Computed values

SnPbBa2O6 [P4/mmm], +0.5% strain applied along the [110] axis | DFT (r2SCAN) | mean transverse strain: -0.112 %
Mo2S3Se [P3m1], -2% strain applied along the [0001] axis | PBE+D3(BJ) | mean transverse strain: 0.104 %
SnTiS4 [P3m1], -1.5% strain applied along the [11-20] axis | PBE+D3(BJ) | mean transverse strain: 0.328 %
stannite-type SnZnCu2S4, +1% strain applied along the [001] axis | DFT-PBE | mean transverse strain: -0.372 %